SOGGA predicts that trigonal LaIr2O6 in P-31m has a total magnetic moment per atom of 0.3 Bohr magnetons per atom.
DFT (PBEsol) gives monoclinic V3S4 in C2/m a total magnetic moment per atom of 0.3 Bohr magnetons per atom.
PBEsol+SOC predicts that a sheet of MnSnSe4 in P2/m (1 layer) has a total magnetic moment per atom of 0.5 Bohr magnetons per atom.
optB86b-vdW+U+SOC predicts that an ultrathin sheet of UO2Cl has a total magnetic moment per atom of 0.2 Bohr magnetons per atom.
DFT (PBEsol) gives trigonal LiTiTe2 in P-3m1 a total magnetic moment per atom of 0.1 Bohr magnetons per atom.
PBEsol+U gives the (100) surface of tetragonal GdNi4As2 in P4_2/mnm (10.8 Å thick film) a total magnetic moment per atom of 1.1 Bohr magnetons per atom.
r2SCAN+rVV10 predicts that the (11-20) surface of trigonal KLiMnCl6 in P312 (12.5 Å thick film) has a total magnetic moment per atom of 0.3 Bohr magnetons per atom.
DFT (r2SCAN) gives a (001) surface slab of YAuSi (slab thickness of about 12 Å, indexed in the ordered cell, Y atoms nearest the surface replaced with Gd) a total magnetic moment per atom of 0.8 Bohr magnetons per atom.
hybrid DFT (HSE06) gives tetragonal VCo2Ge in I4/mmm a total magnetic moment per atom of 0.8 Bohr magnetons per atom.
hybrid DFT (HSE06) gives NaPrTiO4 in P4/nmm a total magnetic moment per atom of 0.3 Bohr magnetons per atom.
DFT (r2SCAN) predicts that a (10-10) film of BaRh2In (about 12 Å thick (on the ordered crystal's own axes), with Co for the outermost Rh) has a total magnetic moment per atom of 0.5 Bohr magnetons per atom.
r2SCAN+rVV10 predicts that the (110) surface of CrNi5 in P4/mmm (8.6 Å film) (remark: doubtful: the cells may be in different spin or electronic states, so their differences needn't come from the stated change) has a total magnetic moment per atom of 1.0 Bohr magnetons per atom.